Computed values

According to HSE, a defect pair of Ga replacing Zr and La replacing Zr in monoclinic ZrO2 (charge -1, spin 1/2, about C1 symmetry, nucleus: O with 3 Zr at 2.06 to 2.14 Å, 2.71 Å from the atom with the most spin) (remark: this charge is never the stable one) has an a_iso(¹⁷O) of -4.74 MHz, an A_dip(¹⁷O) (A∥ = A_iso + 2A_dip) of -3.35 MHz, a ¹⁷O quadrupolar coupling constant CQ of -0.58 MHz, a quadrupole asymmetry parameter of 0.54, a net spin within the atom's Voronoi cell of 0.018 electrons and a spin-up minus spin-down s occupation in the atom's PAW sphere of 0.001 electrons.
At the PBEsol on HSE06 geometries level, a defect pair of Hf replacing Al and Zr replacing Al in sapphire (Al2O3) (charge -1, spin 1/2, about C1 symmetry, nucleus: O with 2 Al at 1.74 to 1.82 Å, 1 Hf at 2.09 Å and 1 Zr at 2.11 Å, 2.11 Å from the atom with the most spin) shows an a_iso(¹⁷O) of 2.85 MHz, an A_dip(¹⁷O) (A∥ = A_iso + 2A_dip) of -3.75 MHz, a ¹⁷O quadrupolar coupling constant CQ of -2.18 MHz and a net spin within the atom's Voronoi cell of 0.050 electrons.